DFT results

Mg2H2O3 in P-3m1 by vdW-DF-cx => calculated band gap 3.9 eV
CaMgPb in Pnma by GGA-PBEsol => bulk modulus 40 GPa
Al3BN4 in P-43m, at 4.5 GPa by RS-DDH => calculated band gap 5.2 eV
WTi3C4 in Amm2 by HSE => density of states within about 0.2 eV of the Fermi level 0.308 states/eV per atom
SrBi2S4 in R-3m by r²SCAN+rVV10+SOC => mean electron mass 0.31 electron masses
Rh2As in Fm-3m by WC => density of states within about 0.2 eV of the Fermi level 0.356 states/eV per atom, mean Fermi velocity 7.874 10⁵ m/s
H3OBr in R3m by HSE06+D3 => calculated smallest direct gap 5.742 eV
Ga2Al4AsSb5 in P3m1 by PET-OMat-S (machine-learned potential) => shear modulus (Hill average) 29.42 GPa, Young's modulus (Hill average) 73.68 GPa, elastic constant C11 93.37 GPa, elastic constant C12 29.84 GPa, elastic constant C13 24.44 GPa, elastic constant C33 102.0 GPa
CaScCu2Ga2 in P-3m1 by LDA (remark: without LO-TO splitting) => top optical phonon 251 cm⁻¹
LaTeF in P4/nmm by r²SCAN => bulk modulus 71 GPa
V9Ti2Re in Cmmm, +1% (010) biaxial strain by PET-OMat-S (machine-learned potential) (remark: without LO-TO splitting) => top optical phonon 262 cm⁻¹
MgSrCu2 in P63/mmc by MS-B86bl => volume 23 Å³ per atom
zinc-blende BeS in F-43m, -2% uniaxial strain along [110] by GGA-PBEsol (remark: without LO-TO splitting) => top optical phonon 591 cm⁻¹
Ge3STe5 in P3m1 by r²SCAN+rVV10 => volume 26 Å³ per atom
SrPbBr4 in P4/mmm by HSE => calculated band gap 3.6 eV
In4NPAs2 in R3m, uniaxial strain ε = +1% along [1-100] by SevenNet-0 (machine-learned potential) => energy relative to the unstrained cell 0.422 meV/atom, uniaxial stress, positive in tension 0.537 GPa
SiGe in P63mc, -0.5% biaxial strain in the (10-10) plane by GGA-PBEsol => energy relative to the unstrained cell 0.625 meV/atom, mean in-plane stress, positive in tension -0.950 GPa
AgCuCdSnSeS3 in P1, +1.5% (010) biaxial strain by LDA => energy relative to the unstrained cell 2.236 meV/atom, mean in-plane stress, positive in tension 1.070 GPa
VSeTe in P3m1 by MS2 => density of states within about 0.2 eV of the Fermi level 0.501 states/eV per atom, mean Fermi velocity 2.790 10⁵ m/s, spin polarisation near the Fermi level 68.95 %, largest spin moment on one atom 1.506 μB
LaCuSnS3 in P21/m, -1% (001) biaxial strain by r²SCAN (remark: doubtful: it relaxed to a cell whose proportions differ from the given one's by over 8%; without LO-TO splitting) => top optical phonon 300 cm⁻¹
ZnGa2STe2Se in P1, +1.6% (100) biaxial strain by r²SCAN => static permittivity 11
MgZn4HgSe4Te2 in Cm by GGA-PBEsol => volume 26 Å³ per atom
CuCrO2 in Cmcm, -3% uniaxial strain along [100] by HSE => net moment 0.0 μB per atom
RuCu3 in Pm-3m by LDA (remark: doubtful) => density of states within about 0.2 eV of the Fermi level 0.888 states/eV per atom, mean Fermi velocity 2.785 10⁵ m/s